First-principles data

| crystal | case | method | remark | log10 of the ratio of the uptake rate on W(110) to that on AlN at 150 °C | log10 of the ratio of the uptake rate on W(110) to that on AlN at 250 °C | log10 of the ratio of the uptake rate on W(110) to that on AlN at 350 °C |
|---|---|---|---|---|---|---|
| bare W(110) versus AlN(0001), with NH2 on three in four of the top Al atoms and NH3 on the rest | initial uptake of tetrakis(dimethylamido)hafnium after the inhibitor acetylacetone (enol) (100 Pa; a layer with a one-molecule gap in each cell wherever it stays), precursor at 10 Pa | transition-state theory on rev-vdW-DF2//r²SCAN+rVV10 (no better than guessing on published processes) | this method missed its lab check on sticking probabilities; first steps on ideal surfaces, not a film's selectivity; this approach missed its lab check on selectivity; uptake on W(110) is rough | 5.8 | 4.2 | 3.1 |